amorphous In-Zn oxide (In:Zn = 1:1), In atom (bonded to 6 O; 3.56 Å from the defect) at interstitial H (charge -1; as a hydroxyl; nearest metals Zn at 2.4 Å, Zn at 2.5 Å, Zn at 2.6 Å, Zn at 2.8 Å and In at 3.3 Å); LAK on r²SCAN geometries (remark: such values missed their lab check, which had only other elements; a learned potential made the glass; it may ionize in a larger cell; metals trap two of the electrons, and in HSE06 such forms are almost never as stable as charge +1; the sign means little, as η is near 1); quadrupole coupling C_Q of ¹¹⁵In -204 MHz
a-In–Ga–Zn–O with cation ratio In:Ga:Zn = 3:2:1, In atom (bonded to 6 O and 1 H; to 6 O without the defect; 2.32 Å from the defect) at interstitial H (charge -1; as H on metal; nearest metals Ga at 1.5 Å, In at 2.3 Å, Ga at 3.4 Å, Ga at 3.7 Å and Zn at 3.8 Å); HSE06 on r²SCAN geometries (remark: such values missed their lab check, which had only other elements; a learned potential made the glass; usually not the lowest form at this charge; includes a lasting rearrangement of the glass; the sign means little, as η is near 1); quadrupole coupling C_Q of ¹¹⁵In -159 MHz
amorphous In-Ga-Zn oxide (In:Ga:Zn = 1:3:6), In atom (bonded to 5 O and 1 H; to 6 O without the defect; 1.94 Å from the defect) at an O vacancy holding one H (charge -1; as H on metal; the missing O was bonded to 1 In, 1 Ga and 2 Zn; nearest metals Zn at 1.6 Å, Zn at 1.8 Å, Ga at 2.2 Å, In at 2.3 Å and Zn at 2.6 Å); LAK on r²SCAN geometries (remark: such values missed their lab check, which had only other elements; a learned potential made the glass; it may ionize in a larger cell; metals trap two of the electrons, and in HSE06 such forms are almost never as stable as charge +1); quadrupole coupling C_Q of ¹¹⁵In 274 MHz
amorphous ternary oxide containing indium and zinc in a mole ratio of 5 to 1, In atom (bonded to 5 O at 2.08 to 2.24 Å), melt-quench model no. 6, without defects; r²SCAN (remark: such values missed their lab check, which had only other elements; a learned potential made the glass); quadrupole coupling C_Q of ¹¹⁵In 255 MHz; field-gradient asymmetry η 0.81
a-In–Ga–Zn–O with cation ratio In:Ga:Zn = 2:3:1, In atom (bonded to 6 O; 3.06 Å from the defect) at interstitial H (charge +1; as a hydroxyl; nearest metals Ga at 2.5 Å, Zn at 2.6 Å, Zn at 2.8 Å, In at 2.9 Å and In at 2.9 Å); r²SCAN (remark: such values missed their lab check, which had only other elements; a learned potential made the glass); quadrupole coupling C_Q of ¹¹⁵In 258 MHz; field-gradient asymmetry η 0.81
amorphous In-Ga oxide (In:Ga = 3:1), In atom (with a share of the trapped electrons; neighbours O at 2.09, 2.15 and 2.32 Å; nearest metal In at 2.85 Å; 3.81 Å from the defect) at interstitial H (charge -1; as a hydroxyl; nearest metals In at 2.5 Å, In at 2.5 Å, In at 2.6 Å, In at 2.8 Å and In at 3.2 Å); LAK on r²SCAN geometries (remark: such values missed their lab check, which had only other elements; a learned potential made the glass; metals trap two of the electrons, and in HSE06 such forms are almost never as stable as charge +1; includes a lasting rearrangement of the glass); quadrupole coupling C_Q of ¹¹⁵In 352 MHz; field-gradient asymmetry η 0.15
a-In–Ga–Zn–O with cation ratio In:Ga:Zn = 2:1:3, In atom (bonded to 7 O; to 6 O without the defect; 3.81 Å from the defect) at an O vacancy holding two H (charge 0; as two H on metals; the missing O was bonded to 1 Ga and 3 Zn; nearest metals Zn at 1.9 Å, Zn at 2.0 Å, Zn at 2.5 Å, Ga at 3.2 Å and Zn at 3.3 Å); r²SCAN (remark: such values missed their lab check, which had only other elements; a learned potential made the glass); quadrupole coupling C_Q of ¹¹⁵In -212 MHz; field-gradient asymmetry η 0.59
a-In–Ga–Zn–O with cation ratio In:Ga:Zn = 5:1:6, In atom (bonded to 5 O; 3.16 Å from the defect) at interstitial H (charge +1; as a hydroxyl; nearest metals Ga at 2.4 Å, In at 2.6 Å, Zn at 2.9 Å, In at 3.1 Å and In at 3.2 Å); r²SCAN (remark: such values missed their lab check, which had only other elements; a learned potential made the glass); quadrupole coupling C_Q of ¹¹⁵In 302 MHz; field-gradient asymmetry η 0.78
amorphous ternary oxide containing indium and gallium in a mole ratio of 2 to 1, In atom (bonded to 6 O at 2.06 to 2.44 Å), melt-quench model no. 7, without defects; HSE06 on r²SCAN geometries (remark: such values missed their lab check, which had only other elements; a learned potential made the glass); quadrupole coupling C_Q of ¹¹⁵In -193 MHz
a-In–Ga–Zn–O with cation ratio In:Ga:Zn = 1:4:1, In atom (bonded to 6 O; 3.24 Å from the defect) at an O vacancy (charge +2; the missing O was bonded to 1 In and 2 Ga; nearest metals In at 1.8 Å, Ga at 2.2 Å, Ga at 2.5 Å, In at 3.2 Å and Ga at 3.5 Å); r²SCAN (remark: such values missed their lab check, which had only other elements; a learned potential made the glass; includes a lasting rearrangement of the glass); quadrupole coupling C_Q of ¹¹⁵In -70 MHz; field-gradient asymmetry η 0.11
amorphous ternary oxide containing indium and zinc in a mole ratio of 1 to 5, In atom (bonded to 5 O and 1 H; to 6 O without the defect; 2.04 Å from the defect) at an O vacancy holding one H (charge +1; as H on metal; the missing O was bonded to 2 In and 2 Zn; nearest metals Zn at 2.0 Å, In at 2.2 Å, Zn at 2.3 Å, In at 2.4 Å and In at 2.8 Å); HSE06 on r²SCAN geometries (remark: such values missed their lab check, which had only other elements; a learned potential made the glass); quadrupole coupling C_Q of ¹¹⁵In -135 MHz
a-In–Ga–Zn–O with cation ratio In:Ga:Zn = 10:1:1, In atom (bonded to 5 O; to 7 O without the defect; 2.84 Å from the defect) at interstitial H (charge -1; as H on metal; nearest metals In at 1.9 Å, In at 2.1 Å, Ga at 2.3 Å, Ga at 2.6 Å and In at 2.8 Å); LAK on r²SCAN geometries (remark: such values missed their lab check, which had only other elements; a learned potential made the glass; usually not the lowest form at this charge); quadrupole coupling C_Q of ¹¹⁵In 207 MHz
amorphous ternary oxide containing indium and gallium in a mole ratio of 1 to 5, In atom (bonded to 4 O and 1 H; to 5 O without the defect; 1.80 Å from the defect) at interstitial H (charge -1; as H on metal; nearest metals Ga at 1.7 Å, In at 1.8 Å, Ga at 2.3 Å, In at 2.8 Å and Ga at 3.6 Å); HSE06 on r²SCAN geometries (remark: such values missed their lab check, which had only other elements; a learned potential made the glass; usually not the lowest form at this charge); quadrupole coupling C_Q of ¹¹⁵In -253 MHz
a-In–Ga–Zn–O with cation ratio In:Ga:Zn = 4:2:3, In atom (neighbours O at 2.09, 2.19, 2.20 and 2.30 Å; H at 1.76 Å; nearest metal Ga at 3.18 Å; 1.76 Å from the defect) at an O vacancy holding one H (charge -1; as H on metal; the missing O was bonded to 1 In, 1 Ga and 2 Zn; nearest metals Ga at 1.7 Å, Zn at 1.9 Å, Zn at 1.9 Å, In at 2.6 Å and Ga at 3.2 Å); HSE06 on r²SCAN geometries (remark: such values missed their lab check, which had only other elements; a learned potential made the glass; metals trap two of the electrons, and in HSE06 such forms are almost never as stable as charge +1); quadrupole coupling C_Q of ¹¹⁵In -336 MHz; field-gradient asymmetry η 0.27
a-In–Ga–Zn–O with cation ratio In:Ga:Zn = 4:1:1, In atom (bonded to 6 O; to 5 O without the defect; 3.78 Å from the defect) at an O vacancy (charge +2; the missing O was bonded to 2 In and 1 Zn; nearest metals In at 2.3 Å, Zn at 2.4 Å, In at 2.6 Å, Zn at 2.9 Å and In at 3.1 Å); LAK on r²SCAN geometries (remark: such values missed their lab check, which had only other elements; a learned potential made the glass); quadrupole coupling C_Q of ¹¹⁵In -233 MHz
a-In2O3, In atom (bonded to 5 O at 2.03 to 2.31 Å), melt-quench model no. 6, without defects; HSE06 on r²SCAN geometries (remark: such values missed their lab check, which had only other elements; a learned potential made the glass; the sign means little, as η is near 1); quadrupole coupling C_Q of ¹¹⁵In 170 MHz
amorphous ternary oxide containing indium and gallium in a mole ratio of 1 to 1, In atom (bonded to 5 O at 2.03 to 2.23 Å), melt-quench model no. 5, without defects; HSE06 on r²SCAN geometries (remark: such values missed their lab check, which had only other elements; a learned potential made the glass); quadrupole coupling C_Q of ¹¹⁵In -132 MHz
a-In–Ga–Zn–O with cation ratio In:Ga:Zn = 1:1:4, In atom (bonded to 4 O; 4.00 Å from the defect) at interstitial H (charge -1; as H on metal; nearest metals Zn at 1.6 Å, Zn at 1.7 Å, Ga at 3.0 Å, Ga at 3.1 Å and Zn at 3.6 Å); r²SCAN (remark: such values missed their lab check, which had only other elements; a learned potential made the glass; usually not the lowest form at this charge); quadrupole coupling C_Q of ¹¹⁵In 247 MHz; field-gradient asymmetry η 0.35
amorphous ternary oxide containing indium and zinc in a mole ratio of 2 to 1, In atom (bonded to 6 O; 3.74 Å from the defect) at an O vacancy (charge +2; the missing O was bonded to 3 In and 1 Zn; nearest metals Zn at 2.0 Å, In at 2.4 Å, In at 2.5 Å, In at 2.6 Å and In at 3.3 Å); LAK on r²SCAN geometries (remark: such values missed their lab check, which had only other elements; a learned potential made the glass); quadrupole coupling C_Q of ¹¹⁵In -107 MHz
a-In–Ga–Zn–O with cation ratio In:Ga:Zn = 3:1:1, In atom (bonded to 6 O; to 5 O without the defect; 2.63 Å from the defect) at interstitial H (charge -1; as a hydroxyl; nearest metals In at 2.6 Å, Zn at 2.8 Å, In at 2.8 Å, In at 2.9 Å and In at 3.0 Å); r²SCAN (remark: such values missed their lab check, which had only other elements; a learned potential made the glass; it may ionize in a larger cell; metals trap two of the electrons, and in HSE06 such forms are almost never as stable as charge +1; includes a lasting rearrangement of the glass); quadrupole coupling C_Q of ¹¹⁵In -247 MHz; field-gradient asymmetry η 0.65
amorphous InGaZnO4, In atom (bonded to 6 O; 3.31 Å from the defect) at an O vacancy (charge +2; the missing O was bonded to 3 In; nearest metals In at 2.1 Å, In at 2.2 Å, In at 2.4 Å, Ga at 3.2 Å and In at 3.3 Å); r²SCAN (remark: such values missed their lab check, which had only other elements; a learned potential made the glass); quadrupole coupling C_Q of ¹¹⁵In 122 MHz; field-gradient asymmetry η 0.75